Task: estimate the DFT (PBEsol) result for MoZrO4 (space group P2_1) (+1.5% axial strain in the [001] direction).
Answer: density of states within about 0.4 eV of the Fermi level 0.382 states/eV per atom, energy relative to the unstrained cell 1.486 meV/atom and uniaxial stress, positive in tension 3.270 GPa

Q: What does optB86b-vdW give for ZnCuO2 (space group P3m1)?
A: The density of states within about 0.4 eV of the Fermi level is 0.649 states/eV per atom.

Task: estimate the WC result for Sr2Au3Sb3O8 (space group R32).
Answer: density of states within about 0.4 eV of the Fermi level 0.361 states/eV per atom

Task: estimate the DFT (PBE) result for Si6C (space group R3m).
Answer: density of states within about 0.4 eV of the Fermi level 0.089 states/eV per atom